First-principles data

DFT-PBEsol run on V2WSi6 (C222) finished: energy of formation = -0.54 eV per atom
DFT-HSE06 run on Al₃CuPt₄ (P4/mmm) (remark: doubtful: it includes the strain energy of another functional's geometry) finished: energy of formation = -0.98 eV per atom